Calculated properties

1. monoclinic hafnia (P2_1/c), iron dopant on a hafnium site, most stable configuration of each charge state: DD-r2SCAN (remark: the spin is unsure; the supercell may bias an open shell's anisotropy; not checked against measurements) biaxial strain coefficient of the formation energy, (001) plane, tensile strain positive, charge state q = 0 116 meV/%, dE_f/dε (uniaxial stress ∥ [100], tensile ε > 0, q = 0) 15 meV/%
2. B interstitial inside the layer of free-standing monolayer 2H-MoS2: rev-vdW-DF2 (remark: the same atoms are lower as another defect; not checked against measurements) binding energy of the free neutral atom to the sheet (positive if bound) 2.60 eV
3. *CH2CN → *CHCN + *H on CoSi2(111) (Si-terminated): RPBE//rev-vdW-DF2 transition-state energy relative to the adsorbed reactant 0.88 eV
4. clean amorphous InGaZnO4, F atom (bonded to Mo; one of 4 alike) of intact adsorbed MoF6, adsorbed at a surface density of 0.86 × 10¹⁴ per cm²: r2SCAN on r2SCAN+rVV10 geometries (remark: one small patch, and a learned potential made the glass; partly dissociated, with a bond stretched by over 18%; a bond of the surface opens) Bader atomic charge q(F) in the electronic ground state -0.55 e, range of initial-state F 1s core-level shifts among like atoms (max − min) 0.36 eV
5. gas-phase dissociation Mg(vinyl)Cl → MgCl + C2H3: ωB97M-V//ωB97X-D3(BJ) (remark: not checked against measurements) D_0 3.12 eV
6. Si(111), with one H on each top Si atom, etch step (*Si)3SiH + H2O(g) + NH3(g) → (*Si)3Si(OH) + H2(g) + NH3(g) (H2O replacing H, with NH3 as the proton's relay), 1.15 nm² cell: r2SCAN+rVV10 (remark: the saddle covers only part of the step) silicon-oxygen distance in the transition-state geometry, for the bond that forms 1.71 Å, nitrogen-hydrogen distance in the transition-state geometry, for the bond that forms 1.02 Å, H-H distance at the transition state (a bond that the reaction forms) 1.09 Å, interatomic O-H distance in the activated complex (bond cleaved by the reaction) 2.30 Å, interatomic N-H distance in the activated complex (bond cleaved by the reaction) 1.22 Å, interatomic Si-H distance in the activated complex (bond cleaved by the reaction) 1.72 Å
7. the gas-phase reaction PH2Et → PH3 + C2H4: transition-state theory on r2SCAN-D4//PBE0-D3(BJ) (remark: not checked against measurements) decadic logarithm of k∞ in s⁻¹ at a temperature of 200 °C -16.5, decadic logarithm of k∞ in s⁻¹ at a temperature of 300 °C -11.2, decadic logarithm of k∞ in s⁻¹ at a temperature of 400 °C -7.5
8. bare Ru(0001), reaction [C2H5O]* + Hf(OtBu)4 → OtBu* + [C2H5O]Hf(OtBu)3 (Hf(OtBu)4 = tetrakis(tert-butoxo)hafnium) at a full inhibitor layer of ethanol (bound by EtOH → C2H5O* + ½ H2; 5.7 per nm²), less one molecule per cell,, 1.57 nm² cell: r2SCAN+rVV10 (remark: not checked against measurements; an unconfirmed saddle) ΔE_TS (vs. separated reactants) 0.81 eV, activation energy from the adsorbed state 1.72 eV
9. beta-silicon nitride, lanthanum dopant on a silicon site: r2SCAN with HSE06 band edges (remark: such peaks were too low in GaN; this method missed its lab check on levels) emission maximum assuming radiative electron capture by a center of charge 0 2.86 eV
10. rutile-type TiO2 with 2 substitutional Sc on the Ti sublattice and 1 vacancy on the O sublattice per 8-formula-unit cell, lowest arrangement found, (110) film clamped to the lattice of IrO2, space group Imm2, the ideal rutile cell's axes a ≤ b: LDA (remark: the same calculation in PBEsol on the r2SCAN+rVV10 structure missed its lab check; for one orientation of the dopants) electronic contribution to the permittivity along a 5.85, b-axis optical permittivity 5.85, optical-frequency dielectric constant for E ∥ c 6.43
11. O-covered Mo(110) (0.50 ML, threefold sites, 2×1), surface O atom (bonded to 3 Mo, and to Hf of the adsorbate; 0.1 Å above the adsorbate-free surface's top heavy atom; one of 2 alike) beside intact adsorbed Hf(NMe2)4, adsorbed at a surface density of 0.89 × 10¹⁴ per cm²: r2SCAN on r2SCAN+rVV10 geometries (remark: partly dissociated, with a bond stretched by over 18%; at best metastable, as a reacted form is lower) Bader atomic charge q(O) in the electronic ground state -1.21 e, Bader charge of O with the core hole (hole charge included) -0.80 e
12. H2O2 + Ge(OH)(GeH3)2(SiH3) reaction yielding H2O + Ge(OH)(GeH3)(SiH3)(OGeH3) in water, undissociated solutes at 1 mol L⁻¹ in pure water, no explicit solvent molecules: PBE0-D3(BJ)/SMD//B3LYP-D4 (remark: checked against only a few measurements) free-energy change ΔG from reactants to products at 25 °C -344.4 kJ mol⁻¹
13. BuNH2 adsorbed on α-cristobalite SiO2(101) with 2.4 OSiMe3 and 2.4 OH per nm², molecularly adsorbed at 0.61 per nm²: HSE06-D3//r2SCAN+rVV10 (remark: not checked against measurements; one of several forms of this termination) adsorption energy E_ads (negative = exothermic) -0.93 eV
14. TiO2(110) (rutile, initially clean) + 2.6 HCl(ads) per nm², surface unit cell of 1.15 nm²: r2SCAN+rVV10 (remark: sensitive to the slab's thickness) avg. Bader partial charge, added Cl on 1 Ti -0.57 e, d(Cl-Ti), mean for added Cl bonded to 1 Ti 2.279 Å
15. Ga-doped SiGe (F-43m, 8.7×10²⁰ cm⁻³, 3.7% of Si sites substituted), ordered alloy, periodic dopants in charge state q = 0, undoped lattice parameters from r2SCAN, w/o SOC: r²SCAN (remark: the same calculation in HSE06 missed its lab check) calculated change in E_g with doping (host-like valence edge to host-like conduction edge) -0.080 eV
16. gaseous Lu(OH)3, name: trihydroxolutetium: ωB97M-V//ωB97X-D3(BJ) O 2p component of the MO emptied upon vertical ionization 96 %, RMS radius of the orbital vacated by vertical ionization 2.1 Å